Calculated properties

crystal  space group  case  theory  remark  result
GeSc2Se2Te2 (100) surface  Imm2, #44  d_slab = 5.7 Å  DFT (PBE)  -  nearest-neighbor distance averaged over all atoms 2.632 Å; film thickness measured between the outermost atomic centers 4.106 Å; separation of the closest pair of atoms 2.536 Å
Ba2PdO3  -  thin (100)-oriented layer, ~10 Å thick, outermost Ba replaced by Sr  DFT (PBE)  -  electronic DOS in a window of about ±0.2 eV centered on the Fermi energy 0.349 states/eV per atom
PbSnSSe (11-20) surface  R3m, #160  d_slab = 8.5 Å  r2SCAN meta-GGA  -  ionisation energy 4.69 eV
Au5Ag  -  thin (110)-oriented layer, approx. thickness: 8 Å, orientation: {210} (parent cubic basis)  DFT (PBEsol)  -  unit-cell edge length a 4.987 Å; lattice constant b 7.615 Å; nearest-neighbor distance averaged over all atoms 2.764 Å; z_max − z_min of the atomic positions 6.934 Å
rock-salt titanium carbide  Fm-3m, #225  Ta on the Ti site (Ta_Ti), on 1 of 16 sublattice sites  DFT (PBE)  doubtful: it includes the strain energy of another functional's geometry  ΔE_sub -0.05 eV
Ga3AlO6  R3  neutral Al vacancy, 40-atom cell, from the pure elements  PET-OMat-S (machine-learned potential)  -  defect formation enthalpy ΔHf 11.66 eV
Mg4SnSi3N8  P-4  neutral Mg vacancy (site 3 of 3), 32-atom cell, from the pure elements  DFT (PBEsol)  -  defect formation enthalpy ΔHf 5.99 eV
TiVO4  Cmmm, #65  neutral B interstitial (B_i), 24-atom supercell, elemental reference states  DFT (PBEsol)  doubtful: it includes the strain energy of another functional's geometry  defect formation enthalpy ΔHf -1.46 eV